| Crystal | Symmetry | Method | Result |
|---|---|---|---|
| W2Si | I4/mcm, tetragonal | r²SCAN | formation energy -0.14 eV atom⁻¹ |
| Zr5Nb | Cmmm, orthorhombic | r²SCAN | dNN(Zr–Nb) 2.83 Å; distance between nearest zirconium atoms 3.10 Å |